Crystal & Symmetry & Case & Functional & Result \\
\hline
(001) tetragonal cobalt tantalate surface & P4_2/mnm, tetragonal & 4.5 Å film & r²SCAN & mean nearest-neighbour distance 1.868 angstrom; vertical distance between the film's topmost and bottommost nuclei 4.256 angstrom; shortest interatomic distance d_min 1.806 angstrom \\
(10-10) NiAs-type platinum monobismuthide surface & P6_3/mmc, hexagonal & 15.1 Å film & GGA-PBEsol & mean nearest-neighbour distance 2.783 angstrom; vertical distance between the film's topmost and bottommost nuclei 13.50 angstrom; shortest interatomic distance d_min 2.731 angstrom \\
TaSnSe4 & P2/m & sheet, 2 layers & PBE+D3(BJ) & mean nearest-neighbour distance 2.608 angstrom; out-of-plane distance between the outermost atoms 9.109 angstrom; average layer-to-layer distance 5.947 angstrom \\
(100) monoclinic tetratantalum hafnium pentacarbide surface & C2/m, monoclinic & 13.7 Å film & GGA-PBEsol & mean nearest-neighbour distance 2.134 angstrom; vertical distance between the film's topmost and bottommost nuclei 12.52 angstrom; shortest interatomic distance d_min 2.002 angstrom \\